{"compound": "elementary step SiCl3N(CH3)2* → SiCl2N(CH3)2* + Cl* on the Si-terminated (210) surface of TiSi (cell with b < c < a)", "method": "harmonic transition-state theory on RPBE//rev-vdW-DF2", "remark": "the reactant is unbound in this method, so this means little", "log10 k_fwd (s⁻¹) at 200 °C": 4.2, "log10 k_fwd (s⁻¹) at 300 °C": 5.4, "log10 k_fwd (s⁻¹) at 400 °C": 6.3}
{"compound": "C2H6* → C2H5* + H* on Mo(321)", "method": "harmonic transition-state theory on rev-vdW-DF2", "remark": "this method missed its lab check on barriers", "log10 k_fwd (s⁻¹) at 200 °C": 8.2, "log10 k_fwd (s⁻¹) at 300 °C": 8.8, "log10 k_fwd (s⁻¹) at 400 °C": 9.2, "log10(k_rev/s⁻¹) at 300 °C, per site at unit coverages": 0.9, "log₁₀ of the surface reaction probability per collision from the gas phase at 300 °C": -2.8}